| Formula | Symmetry | Functional | ⟨ε2^inter⟩ (800–2500 nm) |
|---|---|---|---|
| monoclinic GaAgBa2N | P21/m | r2SCAN+rVV10 | 16 |
| orthorhombic Sn3Nb | Imm2 | r2SCAN | 18 |
| tetragonal GaRh2Fe4Si | P-4m2 | r2SCAN | 22 |
| monoclinic AlInAu6Sr2 | C2/m | r2SCAN | 37 |
| tetragonal In3Pt12Nb | P4/mmm | r2SCAN | 39 |
| La4BiTe3 | R-3m | r2SCAN+rVV10 | 3.7 |
| tetragonal Cu6EuP2 | P4/mmm | r2SCAN | 32 |
| BaAg3As2 | C2/m | r2SCAN | 9.9 |
| orthorhombic Pt2Fe | Cmcm | r2SCAN | 47 |
| trigonal Cu2ScLaSi2 | P-3m1 | r2SCAN | 22 |
| tetragonal NiFeV2 | P4/mmm | r2SCAN | 39 |
| hexagonal Ga2CoNb6 | P-62m | r2SCAN | 48 |